Computed values

Formula  Symmetry  System  Functional  Lowest optical phonon at the zone centre (negative if imaginary) [cm⁻¹]
SnGe  P6_3mc  ε_[11-20] = -0.8%, uniaxial  r2SCAN meta-GGA  40.90